DFT results

GFN1-xTB (tight binding) gives Ge (P4<sub>3</sub>2<sub>1</sub>2, No. 96) a C<sub>44</sub> of 38.29 GPa, a Poisson's ratio from the Hill-averaged bulk and shear moduli of 0.233, a H<sub>V</sub> (empirical estimate) of 5.773 GPa, a polycrystalline longitudinal sound velocity of 4.516 km s⁻¹, an aggregate shear-wave velocity V<sub>S</sub> of 2.663 km s⁻¹ and a Debye temperature from elastic constants of 311.8 K. In the lab, Ge (Fd-3m) shows a Poisson's ratio of 0.26 (296 K), a microindentation hardness of 7.644 GPa and a longitudinal speed of sound of 5400 m/s (low frequency). In the lab, Ge (cubic, Fd-3m) shows a transverse speed of sound of 3.2 km/s. In the lab, Ge (phase not stated) shows a Debye temperature of 373 K (calorimetric, crystalline).
PBEsol+SOC gives EuMgBi2 (I4/mmm) a theoretical energy band gap of 0.00 eV.
DFT-PBEsol gives GePtSiTi<sub>2</sub> (Cmmm, No. 65) a ΔE relative to the Pmc21 configuration of 5.388 meV per atom.
MACE-MPA-0 (machine-learned potential) predicts that CsKNa<sub>2</sub>Te<sub>2</sub> (I-4m2, No. 119) has a formation energy of -1.02 eV/atom.
DD-RSH-CAM gives F<sub>6</sub>SbTl (R-3m, No. 166) (started as C2/m) a theoretical energy band gap of 8.26 eV.
DFT-PBEsol gives Nb<sub>3</sub>O<sub>8</sub>V (Pmmm, No. 47) (-0.8% uniaxial strain along [100]) a total magnetic moment per atom of 0.18 μB/atom.
PBEsol+D3 gives chalcopyrite CuGaS<sub>2</sub> (-1% uniaxial strain along [110]) a theoretical smallest direct gap of 0.765 eV. In the lab, unstrained CuGaS2 (chalcopyrite, I-42d) shows a band gap of 2.38 eV (298 K).
SevenNet-0 (machine-learned potential) predicts that Al<sub>4</sub>As<sub>4</sub>Bi<sub>3</sub>In<sub>3</sub> (R3m, No. 160) has a formation energy of -0.15 eV/atom.